{"formula": "AlGa3BAs5", "sg": "R3m, no. 160", "xc": "DFT-r2SCAN", "atomic volume [A^3/atom]": 21}
{"formula": "Fe5GaSn2", "sg": "I4/mmm", "xc": "DFT (LDA)", "remark": "doubtful: it relaxed to a cell whose proportions differ from the given one's by over 8%", "minimum optical phonon frequency ω_min at the Γ point (imaginary modes negative) [cm⁻¹]": 83.25}